Computed values

| Compound | Space group | Method | Remark | Highest Γ-point phonon frequency [1/cm] |
|---|---|---|---|---|
| Sc3RuPt2 | P-3m1 | GGA-PBEsol | without LO-TO splitting | 258 |
| Fe2Ni7 | P-31m | EAM (force field) | without LO-TO splitting | 389 |
| Fr2Ni3Te4 | Fmmm | PET-MAD-S 1.6 (machine-learned potential) | without LO-TO splitting | 241 |
| CaNi2P4 | Fddd | SevenNet-l3i5 (machine-learned potential) | without LO-TO splitting | 450 |
| Zr3NbPd2 | P4/mmm | PET-OMat-S (machine-learned potential) | without LO-TO splitting | 203 |
| Sc3PdAg2 | P4/mmm | PET-OMat-S (machine-learned potential) | without LO-TO splitting | 218 |
| Y3PtAl3Si2 | P-62m | r²SCAN | without LO-TO splitting | 340 |
| Y5PdAl4 | P4/mmm | GGA-PBEsol | without LO-TO splitting | 239 |